Computed values

chlorinated α-Al₂O₃ (0001), terminal Cl at 5.1 nm⁻², bridging OH at 5.1 nm⁻², surface Cl atom (bonded to Al; accepting an H bond from O; 0.2 Å below the adsorbate-free surface's top heavy atom) beside the adsorbed product of the step O-H* + SiH(NMe2)3 → O-SiH(NMe2)2* + HNMe2, surface coverage 0.73 nm⁻² by PBEsol ΔSCF on r²SCAN+rVV10 geometries (remark: its lab check passed, but had no case like this; the product may have lower forms) → Cl 2p3/2 binding energy (referenced to the vacuum level of the adsorbate-free surface, calibrated to one measured line) 205.19 eV
amorphous oxide with a metal composition of In:Ga:Zn = 2:1:2, O atom (neighbours Ga at 1.91 Å (which has 5 O), Zn at 1.93 Å (4 O), Zn at 1.97 Å (5 O)), pristine structure from quench run 6, 1 eV line broadening, absolute energy scale set by the measured peak of ZnO by LAK with a full core hole on r²SCAN geometries (remark: such values missed their lab check; a learned potential made the glass) → O K-edge absorption threshold (taken at a cross-section of 0.25 Mb) 531.73 eV, centre of gravity of the oxygen K-edge X-ray absorption spectrum over 528–548 eV 538.50 eV, position of the 1st of 2 absorption peaks at the O K edge 534.4 eV, O K-edge absorption peak energy (2nd of 2 peaks) 538.8 eV
AlN(0001̄)-(2×2)-Al_ad, clean surface, reaction GaCl3(g) → GaCl2* + Cl* (dissociative adsorption; GaCl2 goes to the N rest atom and Cl to the Al adatom) at an adatom and the nearest rest atom (bare Al and bare N), periodic surface cell, 1.00 nm² by r²SCAN+rVV10 → Bader charge on the reacting N atom in the transition state -2.16 e, Bader charge on the reacting Al atom in the transition state 2.46 e, Bader charge on the reacting Ga atom in the transition state 1.28 e, Bader charge on the reacting Cl atom in the transition state -0.76 e
amorphous In-Ga-Zn oxide (In:Ga:Zn = 3:1:1), O atom (neighbours Ga at 1.90 Å (which has 5 O), In at 2.17 Å (6 O), In at 2.23 Å (4 O), In at 2.41 Å (5 O); 2.73 Å from the defect) at interstitial H (charge -1; as H on metal; nearest metals Zn at 1.7 Å, In at 1.8 Å, Zn at 2.8 Å, Ga at 3.1 Å and In at 3.2 Å) by r²SCAN ΔSCF (remark: not checked against measurements; a learned potential made the glass; usually not the lowest form at this charge; without the cell's charged background, about 0.2 eV higher per unit of positive charge) → XPS chemical shift ΔEb of the O 1s level relative to its mean in the defect-free film -0.04 eV